We ran rev-vdW-DF2 on cleavage of the ring–SiI bond in cyclo[C(CH₃)(SiI)CHCHCHCH]*, giving (MeCp)* and SiI*, on the (210) face of HfSi terminated by Si (axes b < c < a) and found that its TS C···Si distance (bond cleavage) is 2.89 angstrom, its TS imaginary mode frequency with a frozen slab (absolute value) is 52 cm^-1, its net Bader charge of the adsorbate at the transition state is -0.83 e and its zero-point vibrational energy correction to the forward reaction barrier is -0.02 eV.